First-principles data

## Mg3RhAg (Cmcm)
DFT (r2SCAN) results
perceptual lightness L*: 78
CIELAB a*: 8
b*: 0.00
chroma C*: 8